rev-vdW-DF2//r2SCAN+rVV10 predicts that the reaction C4H10O3P* + H* → BuPO3H2 at a full inhibitor layer of butylphosphonic acid (bound by BuPO3H2 + OH* → PC4H10O3* + H2O; 0.7 per nm²) on methylated amorphous SiO2 with 2.8 Si-CH3/nm² and 1.4 OH/nm² (model of SiOCH) (lateral cell area: 1.45 nm²) (remark: r2SCAN+rVV10 missed its lab check on layers' densities and losses; a lower path may exist; one patch of a glass that a learned potential made; the products lie above the transition state; the saddle may be that of another motion; the slab may have a lower form) has an activation energy E_a of 1.28 eV.
optB88-vdW//rev-vdW-DF2 gives the reaction SiCl* → Cl* + Si* on Si-terminated Mo3Si(110) (remark: the same calculation in rev-vdW-DF2 missed its lab check) an activation barrier relative to the adsorbed reactant of 0.27 eV.
rev-vdW-DF2 gives splitting of SiH3OC(CH3)(CHC(CH3)(O))* on Cu(111) into co-product adsorbates acetylacetonate (acac*) and SiH3* (acac: acetylacetonate) (remark: it probably has a faster way to split) an O–Si distance in the transition state, breaking bond of 2.44 Å, a magnitude of the imaginary frequency at the transition state in the rigid-slab approximation of 142 cm^-1, a net charge on the adsorbate at the saddle point (Bader partitioning) of -0.40 e and a zero-point energy correction to the forward activation energy of -0.02 eV.
HISS gives a Ga vacancy near the interface of Al2O3 on GaN(0001) (depth 1.6 Å in GaN, interface 2 = N-polar (000-1) GaN meeting Al2O3, 4 N nearest neighbours) (remark: one site in one model; the defect moves or rebonds away from this site; the same calculation in HSE06 missed its lab check) a thermodynamic charge-state transition energy (+3/+2) from the valence band top of GaN of 1.30 eV and a thermodynamic charge-state transition energy (+2/-1) from the valence band top of GaN of 1.70 eV.
PBEsol gives randomly placed N vacancies in TaN (P-6m2) (2.9 per 100 lattice sites, or 6% of the N sites) an electronic density of states at the Fermi energy, N(E_F) of 0.18 states/(eV atom).
PBEsol on HSE06 geometries predicts that interstitial Ta in beta-Si3N4 (P63/m) (charge 0, spin 1/2, about S6 symmetry, nucleus: N with 3 Si at 1.75 to 1.76 Å and 1 Ta at 2.44 Å, 2.44 Å from the atom with the most spin, mean of 6 alike) has a ¹⁴N isotropic hyperfine coupling constant of -0.86 MHz, a dipolar hyperfine coupling T of ¹⁴N (A∥ = A_iso + 2T) of 0.19 MHz, a ¹⁴N nuclear quadrupole coupling constant of -1.16 MHz and a net unpaired spin inside the atomic Voronoi polyhedron of 0.012 electrons.
r2SCAN predicts that the Zn_Co defect in CoSi (No. 198) has a relaxation volume in a 216-site supercell of 5.4 Å³, a minimum interatomic distance between the defect atom and Si of 2.42 Å, an off-center displacement of the Zn defect atom of 0.06 Å and a net atomic charge of the Zn defect atom from Bader analysis of 0.24 e.
CCSD(T)//ωB97X-D3(BJ) gives the gas-phase dissociative ionization e⁻ + Ti(vinyl)Cl3 → Ti(vinyl)Cl2 + Cl⁺ + 2 e⁻ (remark: not checked against measurements; some of this molecule's thresholds have a large triples correction) a 0 K thermochemical threshold energy of 17.02 eV.
HSE06 on r2SCAN geometries gives an O atom (bonded to 2 In and 1 Zn at 1.92 to 2.13 Å) in amorphous InGaZnO4 of low density (4.75 g/cm³) (defect-free, quenched sample 7) (remark: such values missed their lab check; a learned potential made the glass) a ¹⁷O quadrupole coupling constant (C_Q) of -5.34 MHz.
PBEsol gives the band of the Si-H stretch of SiH3 bonded to Si (one mode per cell) at the reacting site after the step SiH4(g) → SiH3* + H* (at the two atoms of one dimer (bare Si and bare Si)) on clean Si0.25Ge0.75(001)-2×1 (lateral cell size 2.5 nm²) (remark: not checked against measurements; the product may have lower forms; rough, from few k-points) an in-plane infrared intensity I_x + I_y per cell of 67 km/mol.
r2SCAN+rVV10 gives wurtzite GaN with 16.7% Sc on the cation sublattice (Ga40Sc8N48 SQS (one configuration), (0001) film strained biaxially by +3%, homogeneous +P to -P or reverse switching through the layered hexagonal structure) (remark: this method missed its lab check; real films switch at far lower fields) an E_c,int from the path's maximum slope, forward direction of 24.9 MV/cm and an E_c,int from the path's maximum slope, backward direction of 25.1 MV/cm.
ωB97M-V//ωB97X-D3(BJ) predicts that the gas-phase dissociation SiH3(OEt)⁺ → SiH3⁺ + OEt (remark: not checked against measurements; a structure keeps a stray imaginary mode) has a fragmentation energy at 0 K of 2.75 eV.
r2SCAN+rVV10 gives a free-standing HfO2 slab (parent phase: monoclinic P21/c, orientation: (111), cation layers: 3) (4 O removed per 49 Å² of each surface, with 2 F added in place of each) (remark: not checked against measurements) a surface energy γ (mean of both faces, relative to the crystal and free HF and H2O at 0 K) of -0.73 J m-2, an E − E_ref (ref.: bulk monoclinic P21/c with isolated HF and H2O at 0 K) of -369.7 meV per cation, an oxygen-to-fluorine substitution energy of the bare film per O replaced by 2 F (reactant HF, byproduct H2O, negative if favorable) of -1.847 eV, an unsigned vacuum potential jump ΔV_vac between opposite faces of 0.00 eV and a change in ionization potential relative to the bare film (from the bulk VBM, averaged over both surfaces) of 2.38 eV.
ωB97M-V/C-PCM//B3LYP-D4 gives Si-Si bond cleavage in Si(SiH3)2(OH)-SiH3 (a cluster model of silicon) by F⁻ in aqueous solution (1 further explicit water, etchant at 1 mol/L, associative path) (remark: this method missed its lab check; in ωB97M-V/SMD it lies below a neighboring minimum, so is no barrier from that side; with so few waters the separated reactants lie too high, so the etchant seems too reactive) a ΔG(separated reactants → H-transfer TS3) at 25 °C of 5.8 kJ/mol.
PBE0-D3(BJ)//ωB97X-D3(BJ) gives the electron-induced cleavage of a free BH3(CO) molecule into neutral BH3, the CO⁺ fragment ion and 2 outgoing electrons (remark: not checked against measurements) a 0 K thermochemical threshold energy of 15.40 eV.
scalar-relativistic Hartree-Fock gives a single gas-phase pair of neutral Sc and Co atoms (lowest-energy electronic solution found, vs. two non-interacting atoms) (remark: not checked against measurements) a pair interaction energy at an interatomic distance of 1.1 Å of 39.03 eV, a pair interaction energy at an interatomic distance of 1.2 Å of 25.19 eV, a pair interaction energy at an interatomic distance of 1.3 Å of 17.09 eV, a pair interaction energy at an interatomic distance of 1.4 Å of 12.66 eV, a pair interaction energy at an interatomic distance of 1.5 Å of 10.19 eV and a pair interaction energy at an interatomic distance of 1.6 Å of 8.177 eV.